Computed values

At the r2SCAN meta-GGA level, orthorhombic Sc₄GaGeN (No. 63) (remark: metallic, and in good metals electrons carry most of the heat) shows a B/G ratio of 1.50, a longitudinal wave speed c_L of 6.61 km s⁻¹, a sound velocity v_T (shear mode) of 3.92 km s⁻¹, an average sound velocity of 4.34 km s⁻¹, a θ_D of 489 K and a minimum lattice thermal conductivity κ_min of 1.2 W/m·K. At the r2SCAN meta-GGA level, orthorhombic Th₂B₂C₃ (No. 58) (remark: metallic, and in good metals electrons carry most of the heat) shows a B/G ratio of 1.69, a longitudinal wave speed c_L of 5.72 km s⁻¹, a sound velocity v_T (shear mode) of 3.29 km s⁻¹, an average sound velocity of 3.65 km s⁻¹, a θ_D of 454 K and a minimum lattice thermal conductivity κ_min of 1.2 W/m·K. According to r2SCAN meta-GGA, tetragonal Y₂ZrPd₉ (No. 123) (remark: metallic, and in good metals electrons carry most of the heat) has a B/G ratio of 2.17, a longitudinal wave speed c_L of 4.91 km s⁻¹, a sound velocity v_T (shear mode) of 2.62 km s⁻¹, an average sound velocity of 2.93 km s⁻¹, a θ_D of 340 K and a minimum lattice thermal conductivity κ_min of 0.86 W/m·K. According to r2SCAN meta-GGA, trigonal Rh₄IrPt₇ (No. 164) (remark: metallic, and in good metals electrons carry most of the heat) has a B/G ratio of 2.86, a longitudinal wave speed c_L of 4.74 km s⁻¹, a sound velocity v_T (shear mode) of 2.31 km s⁻¹, an average sound velocity of 2.60 km s⁻¹, a θ_D of 316 K and a minimum lattice thermal conductivity κ_min of 0.87 W/m·K. According to r2SCAN meta-GGA, cubic Ta₆PtSb (No. 200) (remark: metallic, and in good metals electrons carry most of the heat) has a B/G ratio of 2.82, a longitudinal wave speed c_L of 4.41 km s⁻¹, a sound velocity v_T (shear mode) of 2.16 km s⁻¹, an average sound velocity of 2.43 km s⁻¹, a θ_D of 277 K and a minimum lattice thermal conductivity κ_min of 0.71 W/m·K. At the r2SCAN meta-GGA level, cubic Y₁₂Co₆Te (No. 204) (remark: metallic, and in good metals electrons carry most of the heat) shows a B/G ratio of 1.95, a longitudinal wave speed c_L of 3.98 km s⁻¹, a sound velocity v_T (shear mode) of 2.20 km s⁻¹, an average sound velocity of 2.45 km s⁻¹, a θ_D of 251 K and a minimum lattice thermal conductivity κ_min of 0.55 W/m·K. According to r2SCAN meta-GGA, Ti3Bi (P21/m) (remark: metallic, and in good metals electrons carry most of the heat) has a B/G ratio of 2.33, a longitudinal wave speed c_L of 4.53 km s⁻¹, a sound velocity v_T (shear mode) of 2.37 km s⁻¹, an average sound velocity of 2.65 km s⁻¹, a θ_D of 296 K and a minimum lattice thermal conductivity κ_min of 0.73 W/m·K. At the r2SCAN meta-GGA level, cubic Ti₆Pt₇Al₁₆ (No. 225) (remark: metallic, and in good metals electrons carry most of the heat) shows a B/G ratio of 2.03, a longitudinal wave speed c_L of 5.73 km s⁻¹, a sound velocity v_T (shear mode) of 3.13 km s⁻¹, an average sound velocity of 3.49 km s⁻¹, a θ_D of 416 K and a minimum lattice thermal conductivity κ_min of 1.1 W/m·K. At the r2SCAN meta-GGA level, orthorhombic La₆RhZn₅ (No. 71) (remark: metallic, and in good metals electrons carry most of the heat) shows a B/G ratio of 2.57, a longitudinal wave speed c_L of 3.50 km s⁻¹, a sound velocity v_T (shear mode) of 1.77 km s⁻¹, an average sound velocity of 1.98 km s⁻¹, a θ_D of 200 K and a minimum lattice thermal conductivity κ_min of 0.45 W/m·K. At the r2SCAN meta-GGA level, hexagonal SrGaPO (No. 186) shows a B/G ratio of 1.73, a longitudinal wave speed c_L of 5.46 km s⁻¹, a sound velocity v_T (shear mode) of 3.12 km s⁻¹, an average sound velocity of 3.47 km s⁻¹, a θ_D of 383 K and a minimum lattice thermal conductivity κ_min of 0.90 W/m·K. According to r2SCAN meta-GGA, orthorhombic Sc₇InS₅ (No. 63) (remark: metallic, and in good metals electrons carry most of the heat) has a B/G ratio of 1.85, a longitudinal wave speed c_L of 6.44 km s⁻¹, a sound velocity v_T (shear mode) of 3.61 km s⁻¹, an average sound velocity of 4.02 km s⁻¹, a θ_D of 447 K and a minimum lattice thermal conductivity κ_min of 1.1 W/m·K. At the r2SCAN+rVV10 level, monoclinic BiMnIn₂Se₆ (No. 15) (remark: metallic, and in good metals electrons carry most of the heat) shows a B/G ratio of 3.56, a longitudinal wave speed c_L of 3.37 km s⁻¹, a sound velocity v_T (shear mode) of 1.53 km s⁻¹, an average sound velocity of 1.72 km s⁻¹, a θ_D of 171 K and a minimum lattice thermal conductivity κ_min of 0.40 W/m·K. At the r2SCAN+rVV10 level, orthorhombic Ba₃SnS₄ (No. 25) shows a B/G ratio of 2.40, a longitudinal wave speed c_L of 3.66 km s⁻¹, a sound velocity v_T (shear mode) of 1.89 km s⁻¹, an average sound velocity of 2.12 km s⁻¹, a θ_D of 201 K and a minimum lattice thermal conductivity κ_min of 0.42 W/m·K. At the r2SCAN meta-GGA level, monoclinic Nb₂O₂F₃ (No. 15) shows a B/G ratio of 1.95, a longitudinal wave speed c_L of 5.96 km s⁻¹, a sound velocity v_T (shear mode) of 3.29 km s⁻¹, an average sound velocity of 3.67 km s⁻¹, a θ_D of 465 K and a minimum lattice thermal conductivity κ_min of 1.3 W/m·K. According to r2SCAN meta-GGA, langasite-type La₃Zn₃Ge₂SbO₁₄ has a B/G ratio of 3.05, a longitudinal wave speed c_L of 5.41 km s⁻¹, a sound velocity v_T (shear mode) of 2.58 km s⁻¹, an average sound velocity of 2.90 km s⁻¹, a θ_D of 361 K and a minimum lattice thermal conductivity κ_min of 1.0 W/m·K. According to r2SCAN+rVV10, monoclinic CsRb₃Cu₂As₂ (No. 6) has a B/G ratio of 2.62, a longitudinal wave speed c_L of 2.72 km s⁻¹, a sound velocity v_T (shear mode) of 1.37 km s⁻¹, an average sound velocity of 1.53 km s⁻¹, a θ_D of 145 K and a minimum lattice thermal conductivity κ_min of 0.31 W/m·K.